First-principles data

crystal  space group  case  method  surface energy [J/m^2]
InAuTe2  No. 4  (100) surface plane, film thickness 6.8 Å  GGA-PBEsol  0.1